DFT results

HfTi2CN2 (#164)
functional: TASK
density of states within about 0.4 eV of the Fermi energy: 0.313 states/eV per atom

SnTi2 (#194), Zr_Ti center (14-fold site), 1 in 24
functional: DFT (PBEsol)
density of states within about 0.4 eV of the Fermi energy: 0.895 states/eV per atom

Mg5Si3 (I4/mcm)
functional: DFT (PBEsol)
density of states within about 0.4 eV of the Fermi energy: 0.334 states/eV per atom

InZn3Ag4Sr2 (#21)
functional: TM
density of states within about 0.4 eV of the Fermi energy: 0.491 states/eV per atom